At the PBEsol level, Mn substituting for Mo in MoNi2Al (space group P4/mmm) (1 in 8) shows a DOS within ~0.4 eV of E_F of 0.753 states/eV per atom, a spin polarisation near the Fermi level of -3.20 %, a M_tot per cell of 2.836 μB and a max. atomic spin moment m_s of 2.678 μB.
At the r2SCAN level, the (101) surface of Sc3CuAl2 (space group P4/mmm) (9.2 Å film) shows a ⟨d_NN⟩ of 2.733 Å, a film thickness t from the outermost nuclear positions of 8.200 Å and a minimum distance between any two atoms of 2.605 Å.
According to HSE06, Y3LuZn4P4O4 (space group Pm) has a computed energy band gap of 1.96 eV.
At the r2SCAN+SOC level, the In_Ti defect in 1T-TiTe₂ (1 out of 9) (remark: doubtful: it includes the strain energy of another functional's geometry) shows a ΔE_sub of 2.20 eV.
At the r2SCAN0 level, the Ga_Si defect in Fe-langasite Sr₃Fe₃Si₂NbO₁₄ (1 out of 6) (remark: not the ground state) shows a M_tot per cell of 44 μB and a max. atomic spin moment m_s of 4.235 μB.
According to r2SCAN, the As_C defect (4-fold site) in orthorhombic GeSi₃C₃Sn (space group Amm2) (1 out of 12) has a ΔE_sub of 1.48 eV.
At the r2SCAN level, the monoclinic IrNi₅(110) surface (space group C2/m) (d_slab = 12.8 Å) (remark: doubtful) shows a surface energy per unit area of 2.46 J/m2.
According to HSE06, monoclinic Sn₂Ge₂Si₉C (space group Cm) has an E_mix (ref. Ge₄Si₉C and Sn₄Si₉C, both Cm) of 9.270 meV/atom.
At the PBEsol level, Co5Si3 (space group Cmmm) shows an average volume per atom of 10.2 A^3/atom.
According to HSE06, the V_N× defect in cubic Cs₂MgFeC₆N₆ (space group Fm3̄m) (calculated in a cell of 32 atoms) has a computed E_LUMO − E_HOMO of 1.956 eV, a M_tot per cell of 1 μB and a max. atomic spin moment m_s of 0.485 μB.
According to HSE06, orthorhombic Cu₆InSi (space group Pmm2) has a DOS within ~0.4 eV of E_F of 0.229 states/eV per atom.
At the HISS level, a sheet of MoTlOI4 (space group C2) (1 layer) (remark: not the ground state) shows an E_vac − E_CBM of 4.96 eV.
At the BEEF-vdW level, the Ga_Cd defect (site 1 of 6) in rhombohedral Cd₆ZnS₂Se₅ (space group R3m) (1 out of 24) (remark: doubtful: it includes the strain energy of another functional's geometry) shows a ΔE_sub of 0.51 eV.
At the LDA+U level, rhombohedral Cu₂NbVO₆ (space group R3) (remark: doubtful: it includes the strain energy of another functional's geometry) shows an E_mix (ref. CuVO₃ and CuNbO₃, both R3̄) of 4.168 meV/atom.
At the r2SCAN level, orthorhombic IrSn₂Pb₂ (space group Pnc2) shows an average volume per atom of 25.2 A^3/atom.
According to r2SCAN, the O_F defect (site 3 of 3) in monoclinic CaVF₅ (space group C2/c) (1 out of 20) (remark: doubtful) has a computed widest band gap in the vicinity of the Fermi level of 2.536 eV.